Simulation summary

1. the gas-phase ion-pair formation e⁻ + Zr(OMe)4(NCMe) → Zr(OMe)4⁻ + MeCN⁺ + e⁻, NCMe: acetonitrile: r²SCAN-D4//ωB97X-D3(BJ) (remark: not checked against measurements) thermochemical reaction threshold ΔE(0 K) 12.34 eV